Q: What does PBE give for LaTiO2S (space group P4/mmm)?
A: The D(E) averaged from about 0.2 eV below to about 0.2 eV above EF is 0.394 states/eV per atom.

Task: estimate the PBE result for OsNi₂Si (space group Fm3̄m).
Answer: D(E) averaged from about 0.2 eV below to about 0.2 eV above EF 1.042 states/eV per atom and mean Fermi velocity ⟨vF⟩ 2.089 10⁵ m/s

Q: What does r2SCAN give for Ni₃Sn₂Bi₂ (space group Cm) (-1% uniaxial strain along [100])?
A: The D(E) averaged from about 0.2 eV below to about 0.2 eV above EF is 0.474 states/eV per atom.

Task: estimate the PBEsol result for RuCoSi₄ (space group R3̄m) (at 5 GPa) (remark: doubtful: the average over energy may be far from the value at the Fermi level itself, and can even change the other way).
Answer: D(E) averaged from about 0.2 eV below to about 0.2 eV above EF 0.347 states/eV per atom

Task: estimate the LDA result for Hf3ZrC3N (space group Pmmm).
Answer: D(E) averaged from about 0.2 eV below to about 0.2 eV above EF 0.186 states/eV per atom

Task: estimate the LDA result for Ni₃Co₃Al₂ (space group P6̄m2) (on the lattice of Ir3Co3Al2).
Answer: D(E) averaged from about 0.2 eV below to about 0.2 eV above EF 1.566 states/eV per atom, degree of spin polarisation around EF -78.55 % and highest spin moment of any atom 1.166 μB

Q: What does PW91 give for SnPbGe₂ (space group R3m)?
A: The D(E) averaged from about 0.2 eV below to about 0.2 eV above EF is 0.107 states/eV per atom.

Q: What does PBEsol give for Pt₂MnGa (space group Fm3̄m) (on the lattice of Ni2MnGa)?
A: The D(E) averaged from about 0.2 eV below to about 0.2 eV above EF is 0.581 states/eV per atom, the mean Fermi velocity ⟨vF⟩ is 4.776 10⁵ m/s, the degree of spin polarisation around EF is -34.49 % and the highest spin moment of any atom is 3.197 μB.

Q: What does revTPSS give for SbSe₂F (space group Amm2)?
A: The D(E) averaged from about 0.2 eV below to about 0.2 eV above EF is 0.415 states/eV per atom.

Task: estimate the PBE result for ordered Si₀.₅Sn₀.₅ (space group P6₃/mmc) (remark: doubtful).
Answer: D(E) averaged from about 0.2 eV below to about 0.2 eV above EF 0.528 states/eV per atom

Task: estimate the PBE+D3(BJ) result for TaMoS₂Se₂ (space group P3m1) (+2.25% shear strain between [1-100] and [11-20]).
Answer: D(E) averaged from about 0.2 eV below to about 0.2 eV above EF 0.431 states/eV per atom, strain energy 2.140 meV/atom and τ 1.551 GPa

Task: estimate the PBEsol result for AgLu₂Ge₂ (space group P4/mbm).
Answer: D(E) averaged from about 0.2 eV below to about 0.2 eV above EF 0.439 states/eV per atom, G_VRH 55.16 GPa, Young's modulus (Voigt–Reuss–Hill average) 137.6 GPa, stiffness matrix element C11 141.2 GPa, stiffness matrix element C12 62.59 GPa and stiffness matrix element C13 64.43 GPa

Q: What does PBE give for Cd₃Al (space group P4/mmm)?
A: The D(E) averaged from about 0.2 eV below to about 0.2 eV above EF is 0.385 states/eV per atom, the stiffness matrix element C11 is 48.85 GPa, the stiffness matrix element C12 is 57.36 GPa, the stiffness matrix element C13 is 37.91 GPa, the stiffness matrix element C33 is 80.83 GPa and the stiffness matrix element C44 is 3.86 GPa.

Task: estimate the r2SCAN result for Ti₂TaRu₃ (space group P4/mmm) (remark: doubtful).
Answer: D(E) averaged from about 0.2 eV below to about 0.2 eV above EF 0.500 states/eV per atom

Task: estimate the r2SCAN result for MgAgAs-type ErNiSb (remark: doubtful).
Answer: D(E) averaged from about 0.2 eV below to about 0.2 eV above EF 0.267 states/eV per atom and degree of spin polarisation around EF -80.95 %

Task: estimate the PBE+D3(BJ) result for Hf₂ZrSe₃Te₃ (space group Cm) (+1% uniaxial strain along [010]).
Answer: D(E) averaged from about 0.2 eV below to about 0.2 eV above EF 0.204 states/eV per atom, strain energy 0.592 meV/atom and axial stress under uniaxial loading (tensile positive) 0.730 GPa